Relaxed structures from a DFT study of Mn on Hf's site in HfZrO4 (P21)

They can include metastable forms and reference structures, such as a clean host or a free molecule. Learned potentials proposed many of the starting structures, and made any amorphous part.

A periodic cell (Hf31MnO128Zr32, charge -2, atomic moments summing to 4.8 μB), relaxed in r2SCAN:
192
Lattice="10.1016 -10.1551 -0.0009 -10.1016 -10.1551 0.0009 -10.097 0 -10.5312" pbc="T T T"
Hf -13.964 -15.241 -10.364
Hf -8.925 -15.212 -10.361
Mn -18.943 -10.212 -10.369
Hf -3.871 -10.158 -10.36
Hf -13.975 -10.143 -10.371
Hf -8.922 -10.143 -10.367
Hf -13.972 -5.07 -10.366
Hf -8.918 -5.072 -10.358
O -7.876 -16.981 -9.832
O -2.86 -11.963 -9.846
O -12.943 -11.946 -9.831
O -7.898 -11.943 -9.837
O -12.941 -6.869 -9.837
O -7.9 -6.894 -9.844
O -2.837 -6.881 -9.835
O -7.878 -1.975 -9.802
O -5.244 -13.956 -9.341
O -10.293 -13.934 -9.332
O -15.316 -8.866 -9.343
O -10.289 -8.875 -9.339
O -5.251 -8.88 -9.338
O -10.302 -3.825 -9.339
O -5.234 -3.811 -9.334
O -0.287 -8.827 -9.243
O -10.263 -16.463 -9.138
O -5.214 -16.488 -9.117
O -0.234 -11.471 -9.108
O -15.328 -11.414 -9.135
O -10.278 -11.407 -9.137
O -5.241 -11.421 -9.129
O -10.279 -6.35 -9.131
O -5.225 -6.347 -9.129
O -7.895 -19.539 -8.576
O -12.985 -14.522 -8.609
O -7.935 -14.495 -8.608
O -2.895 -14.528 -8.605
O -2.924 -9.476 -8.593
O -12.982 -9.44 -8.616
O -7.942 -9.45 -8.61
O -7.964 -4.437 -8.581
Zr -8.918 -17.788 -8.102
Zr -13.971 -12.678 -8.068
Zr -8.914 -12.67 -8.066
Zr -3.857 -12.678 -8.071
Zr -13.969 -7.6 -8.067
Zr -8.908 -7.6 -8.069
Zr -3.85 -7.615 -8.074
Zr -8.917 -2.519 -8.099
Zr -16.352 -10.134 -7.75
Zr -1.146 -10.13 -7.768
Zr -11.272 -15.221 -7.736
Zr -6.236 -15.226 -7.735
Zr -11.283 -10.139 -7.741
Zr -6.225 -10.137 -7.734
Zr -11.277 -5.059 -7.74
Zr -6.23 -5.071 -7.736
O -7.211 -17.046 -7.179
O -12.254 -11.983 -7.196
O -7.207 -11.974 -7.187
O -2.168 -11.991 -7.183
O -12.25 -6.906 -7.198
O -7.192 -6.919 -7.197
O -2.153 -6.9 -7.193
O -7.208 -1.816 -7.178
O -4.872 -13.952 -6.674
O -9.917 -13.948 -6.669
O -14.97 -8.874 -6.675
O -9.92 -8.876 -6.69
O -4.869 -8.873 -6.67
O -9.919 -3.801 -6.671
O -4.866 -3.8 -6.674
O 0.208 -8.875 -6.641
O -9.909 -16.485 -6.462
O -4.846 -16.489 -6.462
O -14.942 -11.419 -6.464
O -9.902 -11.412 -6.481
O -4.856 -11.411 -6.468
O 0.197 -11.407 -6.47
O -9.9 -6.338 -6.469
O -4.85 -6.339 -6.465
O -7.252 -14.478 -5.961
O -2.199 -14.491 -5.969
O -12.304 -9.408 -5.976
O -7.249 -9.405 -5.973
O -2.198 -9.399 -5.974
O -7.244 -4.333 -5.964
O -2.197 -4.326 -5.967
O 2.867 -9.414 -5.941
Hf -1.17 -12.682 -5.452
Hf -6.225 -17.76 -5.444
Hf -11.271 -12.678 -5.438
Hf -6.222 -12.678 -5.43
Hf -11.272 -7.606 -5.442
Hf -6.221 -7.609 -5.432
Hf -1.165 -7.61 -5.443
Hf -6.223 -2.524 -5.446
Hf -8.926 -15.22 -5.09
Hf -3.875 -15.221 -5.098
Hf -13.98 -10.142 -5.097
Hf -8.926 -10.145 -5.106
Hf -3.871 -10.146 -5.102
Hf 1.174 -10.141 -5.103
Hf -8.927 -5.065 -5.101
Hf -3.874 -5.067 -5.101
O -2.844 -17.023 -4.572
O -7.903 -11.945 -4.567
O -2.841 -11.943 -4.566
O 2.204 -11.947 -4.566
O -7.898 -6.862 -4.583
O -2.843 -6.865 -4.572
O 2.204 -6.866 -4.562
O -2.851 -1.794 -4.572
O -5.246 -13.952 -4.071
O -0.195 -13.948 -4.071
O -10.29 -8.874 -4.109
O -5.241 -8.871 -4.066
O -0.195 -8.87 -4.059
O 4.854 -8.872 -4.071
O -5.244 -3.795 -4.074
O -0.198 -3.789 -4.061
O -5.223 -16.494 -3.862
O -0.181 -16.49 -3.865
O -10.294 -11.407 -3.894
O -5.226 -11.413 -3.87
O -0.178 -11.41 -3.866
O 4.87 -11.413 -3.867
O -5.228 -6.33 -3.867
O -0.18 -6.331 -3.859
O -2.892 -19.594 -3.352
O -7.952 -9.446 -3.359
O -2.884 -9.437 -3.352
O -7.95 -14.523 -3.334
O -2.889 -14.515 -3.349
O 2.157 -14.515 -3.349
O 2.151 -9.443 -3.338
O -2.895 -4.367 -3.345
Zr -3.855 -17.76 -2.795
Zr -3.874 -12.671 -2.804
Zr 1.184 -12.677 -2.806
Zr -8.935 -12.645 -2.779
Zr -8.927 -7.609 -2.793
Zr -3.866 -7.594 -2.803
Zr 1.183 -7.596 -2.801
Zr -3.864 -2.521 -2.798
Zr -6.237 -15.22 -2.474
Zr -1.184 -15.218 -2.464
Zr -11.267 -10.143 -2.463
Zr -1.182 -10.135 -2.472
Zr 3.868 -10.137 -2.478
Zr -6.234 -5.06 -2.469
Zr -1.183 -5.053 -2.457
Zr -6.251 -10.128 -2.433
O -2.174 -17.027 -1.919
O -7.19 -12.002 -1.93
O -2.155 -11.976 -1.929
O 2.891 -11.977 -1.927
O -7.212 -6.88 -1.939
O -2.15 -6.905 -1.927
O 2.9 -6.918 -1.933
O -2.178 -1.829 -1.917
O -10.024 -8.799 -1.498
O -4.859 -13.966 -1.414
O 0.177 -13.94 -1.408
O -4.815 -8.874 -1.412
O 0.187 -8.873 -1.406
O 5.225 -8.879 -1.411
O -4.87 -3.795 -1.409
O 0.194 -3.804 -1.396
O -9.925 -11.422 -1.262
O -4.856 -16.498 -1.199
O 0.203 -16.468 -1.197
O -4.842 -11.414 -1.206
O 0.199 -11.407 -1.205
O 5.235 -11.413 -1.203
O -4.858 -6.334 -1.202
O 0.2 -6.338 -1.199
O -7.189 -9.365 -0.752
O -2.201 -14.473 -0.698
O 2.845 -14.47 -0.71
O -2.185 -9.416 -0.698
O 2.851 -9.413 -0.704
O 7.877 -9.41 -0.701
O 2.873 -4.378 -0.696
O -2.198 -4.334 -0.702
Hf -1.138 -17.797 -0.165
Hf -6.225 -12.704 -0.175
Hf -1.174 -12.678 -0.176
Hf 3.878 -12.686 -0.172
Hf -6.248 -7.636 -0.188
Hf -1.171 -7.608 -0.172
Hf 3.883 -7.611 -0.175
Hf -1.135 -2.494 -0.169

A periodic cell (Hf31MnO128Zr32, atomic moments summing to 2.9 μB), relaxed in r2SCAN:
192
Lattice="10.1016 -10.1551 -0.0009 -10.1016 -10.1551 0.0009 -10.097 0 -10.5312" pbc="T T T"
Hf -13.955 -15.254 -10.369
Hf -8.932 -15.221 -10.36
Hf -13.984 -10.156 -10.36
Hf -8.924 -10.146 -10.367
Hf -3.872 -10.147 -10.368
Hf -13.969 -5.078 -10.375
Hf -8.927 -5.059 -10.359
Mn -18.912 -10.345 -10.136
O -7.897 -17.007 -9.82
O -12.937 -11.938 -9.825
O -7.891 -11.949 -9.833
O -2.803 -11.921 -9.812
O -12.953 -6.875 -9.835
O -7.902 -6.864 -9.842
O -2.843 -6.883 -9.841
O -7.874 -1.79 -9.835
O -10.179 -19.083 -9.46
O -10.301 -8.874 -9.356
O -10.299 -13.961 -9.328
O -5.237 -13.962 -9.341
O -15.375 -8.898 -9.326
O -5.239 -8.885 -9.339
O -10.29 -3.774 -9.318
O -5.224 -3.818 -9.337
O -10.292 -16.525 -9.124
O -5.238 -16.51 -9.136
O -15.318 -11.439 -9.124
O -10.274 -11.418 -9.13
O -5.217 -11.429 -9.126
O -0.077 -11.395 -9.112
O -10.283 -6.328 -9.137
O -5.23 -6.348 -9.129
O -7.976 -19.724 -8.612
O -12.987 -14.536 -8.606
O -7.943 -14.515 -8.606
O -2.896 -14.529 -8.614
O -13.004 -9.442 -8.618
O -7.937 -9.44 -8.621
O -2.861 -9.422 -8.624
O -7.929 -4.357 -8.614
Zr -8.929 -17.797 -8.109
Zr -13.95 -12.701 -8.062
Zr -8.914 -12.682 -8.065
Zr -3.859 -12.691 -8.067
Zr -13.973 -7.604 -8.067
Zr -8.917 -7.601 -8.075
Zr -3.859 -7.6 -8.077
Zr -8.898 -2.549 -8.012
Zr -1.178 -10.15 -7.754
Zr -11.275 -15.231 -7.73
Zr -6.239 -15.233 -7.744
Zr -16.303 -10.171 -7.724
Zr -11.291 -10.145 -7.747
Zr -6.23 -10.144 -7.741
Zr -11.288 -5.062 -7.739
Zr -6.221 -5.072 -7.732
O -7.212 -17.096 -7.215
O -12.253 -11.991 -7.185
O -7.209 -11.979 -7.188
O -2.13 -11.987 -7.205
O -12.266 -6.897 -7.204
O -7.205 -6.905 -7.202
O -2.161 -6.902 -7.183
O -7.181 -1.852 -7.186
O -9.916 -13.959 -6.665
O -4.873 -13.963 -6.679
O -14.968 -8.884 -6.668
O -9.927 -8.883 -6.716
O -4.865 -8.883 -6.681
O 0.159 -8.885 -6.711
O -9.919 -3.809 -6.66
O -4.861 -3.807 -6.664
O -9.899 -16.505 -6.472
O -4.865 -16.497 -6.47
O -14.948 -11.422 -6.46
O -9.909 -11.42 -6.464
O -4.848 -11.422 -6.466
O 0.204 -11.425 -6.452
O -9.905 -6.338 -6.475
O -4.854 -6.341 -6.464
O -7.252 -14.5 -5.969
O -2.205 -14.48 -5.974
O -12.311 -9.408 -5.989
O -7.25 -9.405 -5.979
O -2.202 -9.42 -5.973
O 2.837 -9.413 -5.998
O -7.253 -4.33 -5.969
O -2.196 -4.335 -5.961
Hf -11.279 -7.608 -5.453
Hf -6.23 -17.769 -5.447
Hf -11.268 -12.691 -5.427
Hf -6.223 -12.694 -5.44
Hf -1.176 -12.687 -5.427
Hf -6.222 -7.613 -5.438
Hf -1.182 -7.614 -5.443
Hf -6.21 -2.545 -5.422
Hf -8.935 -15.227 -5.098
Hf -3.879 -15.227 -5.1
Hf -8.922 -10.154 -5.121
Hf -13.972 -10.144 -5.092
Hf -3.888 -10.14 -5.097
Hf 1.174 -10.15 -5.099
Hf -8.926 -5.078 -5.093
Hf -3.869 -5.084 -5.09
O -2.855 -17.024 -4.579
O -7.888 -11.951 -4.561
O -2.852 -11.941 -4.571
O 2.213 -11.941 -4.567
O -7.894 -6.862 -4.586
O -2.858 -6.888 -4.558
O 2.199 -6.871 -4.574
O -2.831 -1.783 -4.552
O -10.279 -8.886 -4.166
O -5.247 -13.953 -4.072
O -0.188 -13.949 -4.067
O -5.258 -8.88 -4.069
O -0.195 -8.876 -4.083
O 4.844 -8.882 -4.08
O -5.235 -3.806 -4.06
O -0.193 -3.793 -4.055
O -5.235 -16.494 -3.866
O -0.198 -16.489 -3.872
O -5.24 -11.411 -3.853
O -0.177 -11.414 -3.86
O 4.887 -11.424 -3.856
O -5.23 -6.344 -3.853
O -0.189 -6.335 -3.865
O -10.26 -11.415 -3.845
O -2.89 -19.572 -3.362
O -2.89 -14.507 -3.358
O 2.158 -9.443 -3.353
O -7.952 -14.521 -3.34
O 2.159 -14.526 -3.341
O -7.957 -9.448 -3.347
O -2.906 -9.445 -3.338
O -2.887 -4.365 -3.343
Zr -3.867 -17.75 -2.799
Zr -8.905 -12.661 -2.784
Zr -3.866 -12.679 -2.804
Zr 1.188 -12.678 -2.798
Zr -8.94 -7.601 -2.816
Zr -3.891 -7.622 -2.786
Zr 1.179 -7.599 -2.808
Zr -3.843 -2.529 -2.787
Zr -6.241 -15.222 -2.474
Zr -1.187 -15.212 -2.461
Zr -6.299 -10.179 -2.454
Zr -11.279 -10.123 -2.488
Zr -1.188 -10.14 -2.475
Zr 3.868 -10.146 -2.477
Zr -6.24 -5.082 -2.459
Zr -1.18 -5.043 -2.456
O -2.203 -16.993 -1.912
O -7.174 -12.034 -1.928
O -2.157 -11.974 -1.924
O 2.901 -11.985 -1.924
O -7.219 -6.933 -1.915
O -2.174 -6.888 -1.926
O 2.884 -6.906 -1.93
O -2.105 -1.841 -1.913
O -10.115 -8.73 -1.61
O -4.866 -13.966 -1.413
O 0.182 -13.936 -1.401
O -4.975 -8.908 -1.396
O 0.165 -8.866 -1.418
O 5.218 -8.88 -1.418
O -4.867 -3.815 -1.409
O 0.191 -3.75 -1.389
O -4.876 -16.497 -1.197
O 0.194 -16.455 -1.195
O -4.846 -11.433 -1.192
O 0.195 -11.402 -1.203
O 5.264 -11.427 -1.199
O -4.872 -6.364 -1.187
O 0.191 -6.314 -1.206
O -9.833 -11.284 -1.096
O -2.206 -14.46 -0.701
O 2.844 -14.489 -0.699
O -2.237 -9.387 -0.719
O 2.842 -9.411 -0.711
O 7.86 -9.404 -0.72
O -2.191 -4.315 -0.692
O 2.851 -4.338 -0.698
O -7.437 -9.497 -0.617
Hf -1.147 -17.803 -0.207
Hf -6.183 -12.715 -0.178
Hf -1.169 -12.681 -0.172
Hf 3.88 -12.694 -0.173
Hf -6.272 -7.636 -0.155
Hf -1.179 -7.598 -0.182
Hf 3.871 -7.615 -0.175
Hf -1.125 -2.474 -0.163

A periodic cell (Hf31MnO128Zr32, charge +2, atomic moments summing to 1.2 μB), relaxed in r2SCAN with forces of up to 0.11 eV/Å left:
192
Lattice="10.1016 -10.1551 -0.0009 -10.1016 -10.1551 0.0009 -10.097 0 -10.5312" pbc="T T T"
Hf -13.971 -15.246 -10.369
Hf -8.932 -15.227 -10.362
Hf -14.004 -10.16 -10.36
Hf -8.937 -10.144 -10.362
Hf -3.883 -10.144 -10.367
Hf -13.961 -5.061 -10.369
Hf -8.939 -5.065 -10.356
Mn -19.038 -10.392 -10.089
O -7.898 -17.011 -9.823
O -12.947 -11.923 -9.821
O -7.897 -11.945 -9.827
O -2.811 -11.91 -9.803
O -12.964 -6.867 -9.829
O -7.912 -6.865 -9.833
O -2.841 -6.865 -9.837
O -7.915 -1.802 -9.835
O -10.206 -19.125 -9.456
O -15.426 -8.903 -9.352
O -10.322 -8.884 -9.356
O -10.31 -13.976 -9.33
O -5.241 -13.961 -9.337
O -5.248 -8.883 -9.342
O -10.3 -3.787 -9.311
O -5.239 -3.818 -9.336
O -10.298 -16.552 -9.128
O -5.242 -16.502 -9.143
O -15.343 -11.442 -9.129
O -10.284 -11.428 -9.118
O -5.231 -11.426 -9.122
O -0.1 -11.419 -9.078
O -10.299 -6.337 -9.133
O -5.239 -6.348 -9.127
O -7.998 -19.746 -8.622
O -12.991 -14.525 -8.615
O -7.95 -14.512 -8.61
O -2.896 -14.517 -8.614
O -13.032 -9.438 -8.618
O -7.946 -9.436 -8.617
O -2.865 -9.406 -8.625
O -7.933 -4.362 -8.613
Zr -8.924 -17.806 -8.103
Zr -13.968 -12.701 -8.061
Zr -8.929 -12.691 -8.058
Zr -3.877 -12.689 -8.061
Zr -13.976 -7.606 -8.06
Zr -8.936 -7.607 -8.069
Zr -3.878 -7.603 -8.074
Zr -8.895 -2.575 -7.988
Zr -11.281 -15.237 -7.736
Zr -6.256 -15.235 -7.74
Zr -16.318 -10.174 -7.717
Zr -1.206 -10.151 -7.729
Zr -11.309 -10.149 -7.745
Zr -6.243 -10.145 -7.74
Zr -11.298 -5.066 -7.737
Zr -6.225 -5.074 -7.729
O -7.218 -17.099 -7.22
O -12.269 -11.99 -7.181
O -7.23 -11.972 -7.181
O -2.148 -11.976 -7.194
O -12.284 -6.897 -7.192
O -7.222 -6.903 -7.188
O -2.18 -6.896 -7.18
O -7.188 -1.853 -7.181
O -9.928 -13.965 -6.668
O -4.885 -13.969 -6.683
O -14.983 -8.886 -6.676
O -9.943 -8.893 -6.715
O -4.877 -8.887 -6.686
O 0.154 -8.89 -6.704
O -9.932 -3.822 -6.654
O -4.871 -3.808 -6.662
O -9.907 -16.511 -6.478
O -4.876 -16.503 -6.468
O -14.959 -11.419 -6.46
O -4.86 -11.429 -6.466
O -9.914 -6.35 -6.469
O -4.865 -6.343 -6.461
O -9.923 -11.422 -6.444
O 0.196 -11.438 -6.441
O -7.265 -14.495 -5.975
O -2.221 -14.479 -5.974
O -12.327 -9.401 -5.99
O -7.267 -9.399 -5.956
O -2.21 -9.413 -5.97
O 2.818 -9.412 -6.005
O -7.273 -4.319 -5.974
O -2.206 -4.338 -5.966
Hf -6.243 -17.774 -5.445
Hf -11.28 -12.702 -5.425
Hf -6.227 -12.709 -5.446
Hf -1.183 -12.694 -5.421
Hf -11.281 -7.618 -5.448
Hf -6.222 -7.616 -5.437
Hf -1.178 -7.609 -5.442
Hf -6.215 -2.546 -5.417
Hf -8.943 -15.237 -5.101
Hf -3.892 -15.235 -5.104
Hf -8.936 -10.162 -5.108
Hf -3.882 -10.154 -5.11
Hf 1.162 -10.158 -5.095
Hf -13.984 -10.144 -5.092
Hf -8.94 -5.075 -5.095
Hf -3.875 -5.088 -5.089
O -2.858 -17.025 -4.568
O -2.85 -11.944 -4.564
O 2.212 -11.939 -4.554
O -7.893 -6.855 -4.572
O -2.865 -6.891 -4.558
O 2.192 -6.869 -4.572
O -7.868 -11.921 -4.545
O -2.832 -1.773 -4.547
O -5.251 -13.962 -4.073
O -0.196 -13.948 -4.06
O -10.273 -8.882 -4.147
O -5.255 -8.9 -4.088
O -0.208 -8.881 -4.084
O 4.836 -8.888 -4.081
O -5.246 -3.815 -4.058
O -0.197 -3.797 -4.061
O -5.241 -16.502 -3.862
O -0.215 -16.488 -3.873
O -5.224 -11.432 -3.865
O 4.881 -11.429 -3.852
O -0.197 -6.338 -3.869
O -10.254 -11.417 -3.818
O -0.187 -11.416 -3.85
O -5.238 -6.36 -3.846
O -2.887 -19.567 -3.364
O -2.893 -14.511 -3.36
O 2.15 -9.439 -3.356
O -7.954 -14.511 -3.349
O 2.153 -14.523 -3.344
O -2.924 -9.453 -3.336
O -7.95 -9.441 -3.27
O -2.889 -4.357 -3.35
Zr -3.886 -17.76 -2.795
Zr -8.905 -12.68 -2.781
Zr -3.856 -12.699 -2.795
Zr 1.174 -12.678 -2.791
Zr -8.954 -7.58 -2.808
Zr -3.887 -7.631 -2.788
Zr 1.169 -7.602 -2.806
Zr -3.853 -2.53 -2.784
Zr -6.25 -15.228 -2.475
Zr -1.188 -15.202 -2.459
Zr -6.245 -10.218 -2.535
Zr -11.288 -10.125 -2.475
Zr -1.198 -10.139 -2.474
Zr 3.854 -10.149 -2.477
Zr -6.241 -5.069 -2.472
Zr -1.183 -5.045 -2.466
O -2.208 -16.999 -1.906
O -7.187 -12.019 -1.923
O -2.166 -11.971 -1.913
O 2.886 -11.983 -1.911
O -7.233 -6.931 -1.891
O -2.184 -6.88 -1.929
O 2.873 -6.904 -1.927
O -2.119 -1.836 -1.91
O -10.096 -8.74 -1.589
O -4.886 -13.963 -1.409
O 0.174 -13.935 -1.393
O -5.056 -8.899 -1.399
O 0.144 -8.865 -1.416
O 5.2 -8.883 -1.42
O -4.877 -3.807 -1.409
O 0.179 -3.748 -1.39
O -4.88 -16.499 -1.195
O 0.183 -16.453 -1.202
O -4.865 -11.427 -1.198
O 0.181 -11.4 -1.193
O 5.257 -11.426 -1.194
O -4.858 -6.343 -1.193
O 0.18 -6.313 -1.206
O -9.879 -11.279 -1.044
O 2.843 -14.495 -0.7
O -2.227 -14.449 -0.713
O -2.282 -9.364 -0.731
O 2.822 -9.404 -0.714
O 7.845 -9.387 -0.724
O -2.2 -4.308 -0.7
O 2.833 -4.334 -0.701
O -7.592 -9.516 -0.581
Hf -1.148 -17.805 -0.205
Hf -6.208 -12.721 -0.178
Hf -1.176 -12.682 -0.163
Hf 3.879 -12.695 -0.166
Hf -1.193 -7.597 -0.183
Hf 3.857 -7.615 -0.175
Hf -1.154 -2.499 -0.154
Hf -6.216 -7.538 -0.138

A periodic cell (Hf15MnO64Zr16, charge +3), relaxed in HSE06 with forces of up to 0.14 eV/Å left:
96
Lattice="-0.0046 0 10.5321 10.0993 0 5.2652 -0.0023 10.1551 5.266" pbc="T T T"
O 0.116 1.068 0.849
O 2.046 0.526 1.99
Zr 1.22 2.508 2.47
O 2.88 3.259 3.318
O 0.028 1.296 3.669
O 5.217 1.269 3.829
O 0.207 6.503 3.886
O 0.214 3.861 4.028
O 7.897 0.746 4.53
O 2.793 0.796 4.513
Hf 3.875 2.541 5.094
Hf 6.246 0.006 5.404
Hf 1.179 5.11 5.436
O 7.241 3.251 5.981
O 2.231 3.362 5.969
O 2.159 8.575 6.01
O 4.881 1.236 6.428
O 4.926 6.326 6.461
O 4.89 3.781 6.695
O 7.276 0.758 7.149
O 2.242 5.938 7.124
O 2.205 0.756 7.24
O 7.308 5.867 7.155
Zr 6.252 2.522 7.726
Zr 1.167 2.569 7.677
Zr 6.292 7.616 7.745
Zr 1.154 7.611 7.857
Zr 3.871 5.075 8.025
Zr 8.961 5.088 8.062
Zr 3.878 10.122 8.086
O 2.846 3.279 8.643
O 7.891 3.353 8.605
O 2.868 8.342 8.648
O 7.995 8.371 8.682
O 4.957 1.249 9.108
O 0.186 6.346 9.146
O 5.249 6.338 9.089
O 0.179 3.837 9.287
O 5.271 3.823 9.308
O 5.254 8.882 9.308
O 0.134 8.875 9.477
O 7.742 0.826 9.771
O 2.864 5.793 9.797
O 7.948 5.852 9.819
O 2.261 0.612 9.988
Hf 8.908 2.556 10.301
Hf 3.919 7.562 10.335
Hf 3.94 2.673 10.369
Hf 8.911 7.633 10.449
Hf 6.154 0.009 10.703
Hf 1.197 4.997 10.665
Hf 6.284 5.081 10.68
Hf 1.212 10.104 10.732
O 2.202 3.204 11.237
O 7.237 3.287 11.245
O 2.308 8.384 11.291
O 7.27 8.392 11.305
O 9.928 1.226 11.545
O 4.728 1.25 11.706
O 4.894 6.333 11.737
O 9.933 6.357 11.775
O 4.869 3.815 11.918
O 9.903 3.817 11.909
O 4.908 8.856 11.924
O 9.926 8.851 12.108
O 7.158 0.781 12.427
O 2.221 5.754 12.403
O 7.246 5.823 12.438
Zr 6.215 2.568 12.998
Zr 1.317 7.502 12.959
Zr 6.252 7.582 13.006
Zr 8.837 0.035 13.227
Zr 3.894 10.062 13.181
Zr 3.898 5.069 13.338
Zr 8.929 5.093 13.32
Zr 8.815 10.06 13.41
O 7.855 3.338 13.903
O 10.009 1.44 14.047
O 7.897 8.306 13.972
O 2.845 8.392 13.96
O 5.222 6.356 14.398
O 5.21 3.822 14.588
O 5.237 8.877 14.576
O 2.831 5.88 15.034
O 0.227 9.221 15.022
O 7.909 5.826 15.086
Hf 8.913 2.523 15.509
Hf 3.944 7.57 15.616
Hf 8.903 7.556 15.725
Hf 6.269 5.031 15.977
Mn 1.222 10.003 16.146
O 7.303 8.471 16.591
O 9.97 6.264 17.005
O 9.907 3.664 17.193
O 4.845 8.85 17.205
O 10.034 8.836 17.4

A periodic cell (Hf15MnO64Zr16, charge +3), relaxed in HSE06 with forces of up to 0.15 eV/Å left:
96
Lattice="-0.0046 0 10.5321 10.0993 0 5.2652 -0.0023 10.1551 5.266" pbc="T T T"
O 2.126 0.616 1.888
Zr 1.157 2.616 2.461
O 2.86 3.257 3.322
O 0.162 1.271 3.705
O 5.317 1.255 3.906
O 0.186 6.422 3.858
O 0.196 3.842 4.023
O 2.853 0.757 4.477
O 7.844 0.752 4.536
O 2.843 5.834 4.526
Hf 3.863 2.555 5.093
Hf 1.173 5.098 5.429
Mn 1.06 9.873 5.704
O 2.204 3.314 5.959
O 7.249 3.255 5.979
O 2.173 8.404 5.966
O 9.952 1.139 6.263
O 4.803 1.248 6.491
O 4.898 6.318 6.456
O 4.882 3.782 6.678
O 7.265 5.829 7.145
O 2.17 0.73 7.236
O 7.218 0.756 7.158
O 2.212 5.83 7.16
Zr 6.234 2.541 7.734
Zr 1.157 2.563 7.693
Zr 6.296 7.587 7.732
Zr 1.226 7.558 7.806
Zr 3.891 5.057 8.034
Zr 8.926 5.116 8.057
Zr 4.01 10.104 8.134
O 2.855 3.231 8.643
O 7.904 3.315 8.605
O 7.982 8.349 8.62
O 2.885 8.374 8.618
O 5.238 6.333 9.09
O 0.184 6.357 9.129
O 5.054 1.25 9.153
O 5.24 3.811 9.318
O 0.196 3.864 9.303
O 0.172 8.896 9.378
O 5.25 8.868 9.352
O 7.829 0.794 9.778
O 2.85 5.822 9.784
O 7.912 5.852 9.798
O 2.49 0.658 9.978
Hf 8.908 2.559 10.325
Hf 3.89 2.621 10.384
Hf 3.883 7.554 10.357
Hf 8.916 7.631 10.378
Hf 1.184 5.081 10.682
Hf 6.251 5.084 10.678
Hf 1.215 10.118 10.686
Hf 6.132 10.129 10.789
O 7.237 3.281 11.244
O 2.183 3.271 11.259
O 2.262 8.372 11.26
O 7.291 8.425 11.287
O 9.939 1.238 11.579
O 4.885 6.341 11.729
O 4.736 1.231 11.765
O 9.927 6.372 11.754
O 4.863 3.806 11.919
O 9.893 3.817 11.914
O 4.888 8.868 11.982
O 10.006 8.886 12.026
O 2.196 5.807 12.423
O 7.238 5.821 12.427
O 7.211 0.773 12.489
Zr 6.239 2.588 13.003
Zr 1.257 7.575 13.005
Zr 6.26 7.588 13.03
Zr 3.874 5.08 13.328
Zr 8.921 5.102 13.315
Zr 3.843 10.097 13.292
Zr 8.865 10.148 13.346
O 7.871 3.322 13.912
O 2.89 8.334 13.9
O 7.935 8.355 13.893
O 10.043 1.432 14.137
O 5.221 6.344 14.377
O 5.202 3.811 14.577
O 5.234 8.879 14.625
O 0.166 9.087 14.818
O 7.897 5.854 15.063
Hf 8.988 2.595 15.591
Hf 3.89 7.579 15.638
Hf 8.928 7.605 15.654
Hf 6.255 5.04 15.949
Hf 6.197 10.149 15.98
O 7.304 8.441 16.545
O 9.935 6.332 17.002
O 9.897 3.785 17.189
O 4.904 8.85 17.242
O 10.011 8.86 17.281
Zr 8.954 10.152 18.488

A periodic cell (Hf15MnO64Zr16, charge +2, net moment 1 μB), relaxed in HSE06 with forces of up to 0.18 eV/Å left:
96
Lattice="-0.0046 0 10.5321 10.0993 0 5.2652 -0.0023 10.1551 5.266" pbc="T T T"
O 2.103 0.569 1.901
Zr 1.098 2.456 2.467
O 2.824 3.245 3.192
O 0.096 1.262 3.781
O 5.2 1.267 3.802
O 0.195 6.394 3.863
O 0.179 3.813 4.056
O 2.807 0.766 4.513
O 7.86 0.781 4.521
O 2.851 5.812 4.535
Hf 3.872 2.521 5.07
Hf 6.244 0 5.402
Hf 1.165 5.088 5.429
O 2.212 3.301 5.945
O 7.24 3.274 5.967
O 2.185 8.375 5.976
O 10.013 1.192 6.323
O 4.862 1.252 6.413
O 4.881 6.323 6.471
O 4.859 3.783 6.694
O 7.229 0.75 7.164
O 2.195 5.81 7.18
O 7.248 5.815 7.174
O 2.194 0.744 7.258
Zr 6.25 2.536 7.697
Zr 1.15 2.566 7.713
Zr 6.265 7.603 7.75
Zr 1.216 7.585 7.797
Zr 3.882 5.082 8.054
Zr 8.929 5.085 8.066
Zr 3.875 10.124 8.059
O 7.916 3.292 8.594
O 2.887 8.327 8.63
O 7.962 8.35 8.637
O 2.836 3.244 8.721
O 0.003 1.426 8.911
O 5.067 1.258 9.082
O 5.232 6.34 9.112
O 0.183 6.369 9.152
O 5.283 3.818 9.3
O 0.2 3.86 9.344
O 5.241 8.883 9.326
O 0.175 8.893 9.384
O 7.822 0.781 9.777
O 2.845 5.826 9.809
O 7.93 5.844 9.81
O 2.509 0.656 9.979
Hf 8.895 2.547 10.347
Hf 4.011 2.592 10.334
Hf 3.887 7.595 10.365
Hf 8.954 7.653 10.376
Hf 6.271 5.098 10.692
Hf 1.137 5.153 10.691
Hf 1.185 10.129 10.714
O 7.225 3.288 11.235
O 2.27 3.3 11.273
O 2.247 8.393 11.284
O 7.3 8.403 11.285
O 9.947 1.272 11.633
O 4.8 1.232 11.692
O 4.882 6.343 11.737
O 9.927 6.38 11.764
O 4.859 3.802 11.908
O 9.902 3.827 11.941
O 4.903 8.868 11.944
O 10.01 8.906 12.009
O 7.218 0.768 12.432
O 2.183 5.823 12.425
O 7.237 5.823 12.442
Zr 6.246 2.552 13.007
Zr 1.214 7.631 13.044
Zr 6.253 7.603 13.012
Zr 3.874 10.072 13.24
Zr 8.912 0.034 13.323
Zr 3.867 5.101 13.313
Zr 8.915 5.103 13.337
Zr 8.855 10.137 13.336
O 7.877 3.342 13.889
O 2.911 8.315 13.884
O 7.936 8.351 13.899
O 5.225 6.348 14.379
O 5.179 3.816 14.58
O 5.24 8.884 14.598
O 0.223 9.042 14.778
O 7.897 5.859 15.085
Hf 8.944 2.516 15.582
Hf 3.897 7.587 15.63
Hf 8.916 7.625 15.671
Hf 6.243 5.052 15.96
Hf 6.217 10.136 15.982
Mn 1.143 9.913 16.267
O 7.267 8.403 16.545
O 9.909 6.357 17.025
O 9.944 3.77 17.203
O 4.873 8.852 17.224
O 9.965 8.886 17.293
